[r²SCAN+rVV10] a 5-layer stack of WSe2 in AbA BcB CbC BcB AbA stacking, sites lettered from the bottom, anions in capitals (remark: not checked against measurements): absolute Γ-point VBM position (referenced to the vacuum above) = -5.026 eV, layer 1 contribution to the VBM (layers counted from the bottom) = 5 %, layer 2 contribution to the VBM (layers counted from the bottom) = 26 %, layer 3 contribution to the VBM (layers counted from the bottom) = 40 %, layer 4 contribution to the VBM (layers counted from the bottom) = 26 %, layer 5 contribution to the VBM (layers counted from the bottom) = 5 %
[ωB97M-V//ωB97X-D3(BJ)] gaseous W(CO)4(PF3)⁺, cation of: tetracarbonyl(trifluorophosphine)tungsten: ground-state multiplicity = 2
[r²SCAN ΔSCF on r²SCAN+rVV10 geometries] α-cristobalite SiO2(101) with 4.9 single silanols per nm², Hf atom (in C6H18HfMgN3O; bonded to O and 3 N) of the adsorbed product of the step Mg-O-H* + Hf(NMe2)4 → Mg-O-Hf(NMe2)3* + HNMe2 (earlier: MgCp2 binds at O-H and loses Cp as CpH, then H2O replaces the grafted group's Cp with OH, releasing CpH), coverage 0.61 per nm² (remark: its lab check passed, but had no case like this; its calibration, in a metal, may not carry over; the product may have lower forms; less sure for a transition metal in a compound): Hf 4f7/2 binding energy (referenced to the vacuum level of the adsorbate-free surface, calibrated to one measured line) = 20.90 eV
[r²SCAN+rVV10] polar Pca2₁ phase of HfO2 with 6.25 cat.% Fe and compensating vacancies on 1.56% of O sites, zero stress, single Hf30Fe2O63 SQS, homogeneous polarization switching via the tetragonal phase (remark: this method missed its lab check; the tetragonal structure is distorted; real films switch at far lower fields): intrinsic coercive field for forward switching, from the steepest slope of the energy path = 16.1 MV/cm, E_c,int from the path's maximum slope, backward direction = 15.3 MV/cm
[ωB97M-V//ωB97X-D3(BJ)] gas-phase DEA reaction CH3CCl3 + e⁻ → CH3CCl2 + Cl⁻, parent molecule: 1,1,1-trichloroethane (remark: not checked against measurements): reaction threshold energy from thermochemistry at 0 K = -0.43 eV
[r²SCAN+rVV10//rev-vdW-DF2] SiI3N(CH3)2(a) → SiI2N(CH3)2(a) + I(a) on the Si-terminated (10-12) face of TaSi2 (remark: not checked against measurements; the surface itself rearranges): reaction energy for separately adsorbed reactants and products = -1.91 eV
[r2SCAN meta-GGA] low-density a-InGaZnO4 (5.24 g/cm³) with interstitial O, where at net charge 0 the defect is a peroxide dumbbell, its two O ends bound to In at 2.15/2.43 Å and 2.15/2.23 Å respectively (remark: a learned potential made the glass; not checked against measurements, and a related check on crystals missed; one site in one model; includes a lasting rearrangement of the glass): ε(0/-2) − E_v = 0.50 eV
[PBE0-D3(BJ)//ωB97X-D3(BJ)] gas-phase dissociation nBuOH → CH2CH2OH + C2H5, parent molecule: 1-butanol (remark: not checked against measurements): D_0 = 3.59 eV
[ωB97M-V//ωB97X-D3(BJ)] gas-phase dissociative ionization e⁻ + PCl2(NEt2) → PCl(NEt2)⁺ + Cl + 2 e⁻ (remark: not checked against measurements): reaction threshold energy from thermochemistry at 0 K = 9.93 eV
[r²SCAN on HSE06 geometries] c-In2O3, Mg replacing In (Mg_In), charge +1, spin 1, on the In site with 6 O at a mean 2.19 Å, about C1 symmetry, nucleus: O with 1 Mg at 2.20 Å and 2 In at 2.20 to 2.30 Å, with the most spin (remark: a lower, rearranged state exists): e²qQ/h for ¹⁷O = -11.5 MHz, site spin magnetisation (Voronoi-cell integration) = 0.677 electrons
[RPBE//rev-vdW-DF2] the reaction HI* → H* + I* on Cu(111) (remark: the path may rise further; only an estimate, as no saddle converged; the reactant is unbound in this method, so this means little): E_TS − E_IS, with the adsorbed reactant as initial state = 0.00 eV
[r²SCAN+rVV10//rev-vdW-DF2] reaction of adsorbed hfac with adsorbed N2H4 to give adsorbed Hhfac and adsorbed NH2NH on Ir(211), Hhfac: hexafluoroacetylacetone (enol), hfac: hexafluoroacetylacetonate (remark: not checked against measurements): reaction energy for separately adsorbed reactants and products = -0.22 eV
[HSE06 hybrid DFT] orthorhombic Si2N2O (#36), O antisite on the N site (O_N), charge -2, spin 1/2, about C1 symmetry, nucleus: O with 3 Si at 1.75 to 1.88 Å, part of the defect, 1.78 Å from the atom with the most spin (remark: this charge is never the stable one): site-projected net spin of p character (PAW sphere) = 0.042 electrons
[PBEsol ΔSCF on r²SCAN+rVV10 geometries] bare (0001)-oriented ruthenium surface, C atom (bonded to 2 H and 2 C) of intact adsorbed EtCOOH, coverage = 0.99/nm2 (remark: not checked against measurements; the hole is probably overscreened in this small cell; a charge-transfer final state, so the main line may lie higher): core-level C 1s binding-energy shift (relative to C bonded to 2 H and 2 C in gaseous EtCOOH, after adding the adsorbate-free surface's work function) = -0.51 eV
[rev-vdW-DF2] Mo(C2H5)Cl3 adsorbed on Mo(110) (remark: this method missed its lab check; a bond is so stretched that an adsorbate may be little more than its pieces): formation energy ΔE_f with respect to solid molybdenum and gaseous CH4, HCl and H2 = -3.66 eV
[HSE06 hybrid DFT] MgO, Co replacing Mg (Co_Mg), minimum-energy configuration at every charge state (remark: the spin is unsure; not checked against measurements): ε(+1/0) − E_v = 1.74 eV, rate of change with pressure of E_T − E_V for the (+1/0) level = 27 meV/GPa, pressure dependence of the (+1/0) level depth below E_C, d(E_C − E_T)/dP = 37 meV/GPa
[ωB97X-D3(BJ)] the gas-phase oxidative addition Ru(cod)(CO)2 + H2 → RuH2(cod)(CO)2, cod: 1,5-cyclooctadiene: Hirshfeld stockholder charge of the first reactant's ruthenium atom = 0.24 e, second-reactant H-H bond length for the bond that reacts = 0.76 Å, MBO of the reacting H–H bond in reactant 2 = 1.00
[r²SCAN+rVV10] GaN, layered hexagonal, buckling suppressed by constraint, La dopant on 16.7% of cation sites, pinned to the wurtzite polymorph's (0001) surface mesh, biaxial in-plane strain of -2%, cation disorder from a single Ga40La8N48 SQS (remark: not checked against measurements): ΔE vs. wurtzite film = 472.6 meV per formula unit
[PBEsol on r²SCAN+rVV10 geometries] freestanding Hf0.5Zr0.5O2 membrane with (010) faces and 8 cation layers, derived from the polar oIII polymorph (Pca2_1), polar axis along c, alternating Hf and Zr planes, 2 H2O adsorbed per 27 Å² surface cell on each side (remark: the same calculation in r2SCAN+rVV10 missed its lab check): surface energy (mean of both faces, relative to the crystal and free H2O at 0 K) = -0.14 J/m^2, average adsorption energy E_ads per H2O molecule, referenced to the clean slab (negative if favourable) = -1.616 eV
[ωB97M-V//r²SCAN+rVV10] EtCOOH adsorbed on bare α-Al2O3(0001), intact molecule, surface coverage 0.73 nm^-2 (remark: at best metastable, as a reacted form is lower in r2SCAN+rVV10): E_slab+ads − E_slab − E_ads,free = -1.77 eV
[r2SCAN meta-GGA] ferroelectric LiNbO3 (#161), P replacing Li (P_Li): shortest P–O bond length, q = +4 = 1.71 Å, distance of the P atom from the lattice site, charge +4 = 0.24 Å, shortest P–O bond length, q = +2 = 1.66 Å, distance of the P atom from the lattice site, charge +2 = 0.47 Å, shortest P–O bond length, q = 0 = 1.66 Å, distance of the P atom from the lattice site, charge 0 = 1.02 Å
[rev-vdW-DF2] the reaction TaI5* + AlH3* → AlH3I* + TaI4* on Al-terminated Al3Ta(110) (remark: this method missed its lab check; further bonds break past the saddle): E_a relative to separately adsorbed reactants = 0.49 eV
[binary-encounter-Bethe (BEB) theory on Hartree-Fock orbitals with an ωB97M-V threshold] gaseous TaO(OH)2, name: dihydroxooxotantalum (remark: not checked against measurements; Hartree-Fock's electronic state may differ from DFT's): peak electron-impact TICS = 8.91 Å², energy of the electron-impact ionisation cross-section maximum = 90 eV
[r2SCAN meta-GGA] gallium zinc oxide (amorphous, 1 Ga per 2 Zn), O atom (bonded to 4 Zn; 2.94 Å from the defect) at an O vacancy holding one H (charge +1; as H on metal; the missing O was bonded to 4 Zn; nearest metals Zn at 1.8 Å, Zn at 2.0 Å, Zn at 2.5 Å, Zn at 3.0 Å and Ga at 3.0 Å) (remark: such values missed their lab check; a learned potential made the glass): ¹⁷O NMR quadrupolar coupling parameter C_Q = 2.28 MHz, quadrupole asymmetry parameter η = 0.15
[RPBE//r²SCAN+rVV10] initially pristine wurtzite-phase ZnO (10-10), with 6.0 O per nm² replaced by S, reaction O(surface) + H2S(g) → S(surface) + H2O(g), cell area 1.34 nm² (remark: not checked against measurements): mean reaction energy between zero coverage and this coverage = -0.84 eV, average ΔE of reaction over the coverage range from 4.5 per nm² to the present coverage = -0.56 eV
[B2GP-PLYP-D3(BJ)//ωB97X-D3(BJ)] MoOF⁺ + O + 2e⁻ channel in electron ionization of gaseous MoO2F (remark: not checked against measurements): reaction threshold energy from thermochemistry at 0 K = 14.89 eV
[HSE06 hybrid DFT] a-Al2O3 on bixbyite-type In2O3(001), added F atom (bonded to 1 Al at 1.74 Å; 1.5 Å into the amorphous Al2O3 from the interface) at an O vacancy with added 2 F (charge 0; 0.8 Å into the amorphous Al2O3 from the interface) in a stack (remark: one small model of the interface; includes a wider rearrangement of the stack): F IAO charge (ground state) = -0.54 e
[r2SCAN meta-GGA] V_O near the a-HfO2/a-InGaZn4O7 interface, 2.7 Å deep in a-InGaZn4O7, measured from interface 1 (remark: one site in one model; shallow levels aren't counted; includes a wider rearrangement of the stack; a lower structure may be missing): stable charge state across the a-InGaZn4O7 band gap = 2 e
[RPBE//rev-vdW-DF2] reaction SiH2Cl2* → SiHCl2* + H* on Si-terminated CoSi2(111) precovered with 6.3 CH2CHCH2 per nm², A = 1.12 nm² (remark: the surface itself rearranges; the search may have missed a lower arrangement of the layer; the barrier may be too low, as DFT didn't follow the whole path; a lower path may have been missed; the reactant is unbound in this method, so this means little): E_TS − E_IS, with the adsorbed reactant as initial state = 2.72 eV
[CCSD(T)//ωB97X-D3(BJ)] the gas-phase dissociative ionization e⁻ + BH3(PH3) → BH2(PH3) + H⁺ + 2 e⁻ (remark: not checked against measurements): reaction threshold energy from thermochemistry at 0 K = 17.51 eV
[DD-r²SCAN] AlN, B-Mg pair (B_Al–Mg_Al), minimum-energy configuration at every charge state (remark: not checked against measurements): ε(+1/0) − E_v = 0.72 eV, rate of change with pressure of E_T − E_V for the (+1/0) level = -8 meV/GPa, pressure dependence of the (+1/0) level depth below E_C, d(E_C − E_T)/dP = 51 meV/GPa
[HSE06 hybrid DFT] interstitial H near the interfaces of the Si(001)/SiO2/Hf0.5Zr0.5O2 stack, 1.4 Å into the amorphous Hf0.5Zr0.5O2 from interface 3, the second interface of SiO2 with Hf0.5Zr0.5O2, bonded to 1 O at charge +1, bonded to 1 Hf + 1 Zr at charge -1 (remark: one site in one model; not converged with the cell's size; this method missed its lab check): thermodynamic transition level ε(+1/-1) relative to the Si valence band maximum = 0.46 eV, depth of the (+1/-1) transition level below the Si conduction band edge = 0.67 eV, Fermi level above the amorphous Hf0.5Zr0.5O2 VBM at which charge states +1 and -1 have equal formation energy = 3.72 eV, E_C − E_t (+1/-1, a-Hf0.5Zr0.5O2) = 1.58 eV, Fermi level above the amorphous SiO2 VBM at which charge states +1 and -1 have equal formation energy = 4.32 eV, E_C − E_t (+1/-1, a-SiO2) = 3.16 eV